Calculated properties

crystal & case & theory & remark & result \\
\hline
clean (0001) surface of ruthenium & HfCl4 adsorbed on a full inhibitor layer of imidazole (bound by imidazole → C3H3N2* + ½ H2; 4.4 per nm²), 1.57 nm² supercell, gas pressure 10 Pa & transition-state theory on rev-vdW-DF2//r²SCAN+rVV10 & not checked against measurements; with estimated vibrations & log₁₀ of the equilibrium fractional surface coverage of the undissociated molecule at 250 °C, reactions excluded -0.5 \\
clean (110) surface of tungsten & reaction [C4H9S]* + Hf(OiPr)4 → OiPr* + [C4H9S]Hf(OiPr)3 (Hf(OiPr)4 = tetraisopropoxohafnium) at a full inhibitor layer of butanethiol (bound by BuSH → C4H9S* + ½ H2; 6.1 per nm²), surface cell area 1.48 nm² & optB88-vdW//r²SCAN+rVV10 & not checked against measurements; a surface atom is drawn up, over an unknown barrier; an inhibitor lifts off the surface, over an unknown barrier; from a constrained structure, not a true saddle & E$_{TS}$ relative to the separated reactants 8.63 eV; surface reaction barrier starting from the adsorbed state 9.64 eV \\
amorphous HfO$_2$ film surface with an areal OH density of 6.7/nm² & reaction O-H* + HfCl4 → O-HfCl3* + HCl at a full inhibitor layer of butyltrihydroxysilane (bound by Si(nBu)(OH)3 + OH* → SiC4H11O3* + H2O; 4.2 per nm²), 1.19 nm² supercell, gas pressure 10 Pa & transition-state theory on r²SCAN+rVV10 & not checked against measurements; an unconfirmed saddle; one patch of a glass that a learned potential made; other bonds change too; the reference layer relaxed to a lower form; with estimated vibrations & log10 of the prefactor of the reaction from the adsorbed state in s⁻¹ at 250 °C 11.4; log10 of the rate constant from the adsorbed state in s⁻¹ at 250 °C 2.1 \\
TiN (100), bare & reaction Si2Cl6 → SiCl3* + SiCl3* at a full inhibitor layer of aniline (bound by aniline → C6H6N* + ½ H2; 4.5 per nm²), surface cell area 1.78 nm² & rev-vdW-DF2//r²SCAN+rVV10 & not checked against measurements; a higher saddle may lie on the way; other bonds change too; the inhibitors move aside, over an unknown barrier & E$_{TS}$ relative to the separated reactants 2.72 eV; ΔE$_{TS}$, inhibited minus uninhibited surface, each at its best site 5.01 eV \\
methylated amorphous SiO$_2$ with 2.8 Si-CH$_3$/nm² and 1.4 OH/nm² (model of SiOCH) & reaction O-H* + Ni(dmap)2 → O-Ni(dmap)* + Hdmap (Ni(dmap)2 = bis(1-dimethylamino-2-propoxo)nickel) at a full inhibitor layer of (dimethylamino)trimethylsilane (bound by SiMe3(NMe2) + H* → SiC3H9* + C2H7N; 0.7 per nm²), surface cell area 1.45 nm² & rev-vdW-DF2//r²SCAN+rVV10 & not checked against measurements; one patch of a glass that a learned potential made; the slab may have a lower form & reaction energy to the adsorbed products, relative to the separated reactants 0.09 eV; reaction energy between isolated reactants and isolated products 1.19 eV \\
β-Si3N4(0001) with 6.0 OH and 6.0 NH per nm², carrying the product of O-H* + Ru(EtCp)(dmpd) → O-Ru(EtCp)* + Hdmpd & reaction Ru(EtCp)* + H2 → RuH* + EtCpH, 1.50 nm² cell & ωB97M-V//r²SCAN+rVV10 & not checked against measurements; the reference surface relaxed to a lower form; the slab has a lower form & reaction energy to the adsorbed products, relative to the separated reactants 0.31 eV \\